{"compound": "BiInS2", "space_group": "C2/m, #12", "system": "(010) face, 7.4 Å slab", "method": "HISS", "remark": "doubtful: this k-mesh is coarse for a metal", "ionization potential [eV]": 4.93}